First-principles data

DD-PBE0 on HSE06 geometries gives the vacancy–Si complex (V_As–Si_As) in cubic GaAs (charge -1, spin 1/2, about C1 symmetry, nucleus: As with 4 Ga at 2.45 to 2.49 Å, 2.49 Å from the atom with the most spin) (remark: this charge is never the stable one) a quadrupole coupling eQVzz/h of ⁷⁵As of 25.0 MHz and a net spin on the atom (in its Voronoi cell) of 0.058 electrons.